Simulation summary

HSE predicts that GaFe$_2$Ti$_3$ (#123) has a formation energy of -0.08 eV/atom.
optB88-vdW gives ZrCoBi (F-43m) a volume of 20.0 Å³/atom.
GGA-PBEsol predicts that Mg2CdZn2S5 (I-4m2) has an elastic Debye temperature of 308.0 K.
GGA-PBEsol predicts that AuPdCa$_2$ (#38) has a Poisson's ratio (Hill average) of 0.313, a longitudinal speed of sound in a polycrystal of 3.541 km/s, a transverse speed of sound in a polycrystal of 1.846 km/s and an elastic Debye temperature of 214.5 K.
HSE predicts that NbTl$_2$FrS$_4$ (#121) (uniaxially strained by -1.6% along [110]) has a calculated smallest direct gap of 3.317 eV.
DFT-LDA predicts that TiSiC$_2$ (#186) (remark: doubtful: it includes the strain energy of another functional's geometry) has a formation energy of -0.11 eV/atom.
HSE predicts that Ba2ZnO2Br2 (C2/m) has a bulk modulus of 34 GPa.
r²SCAN predicts that Pt$_2$BaAs (#122) (uniaxially strained by -3% along [110]) has a mean transverse strain of 1.236 %.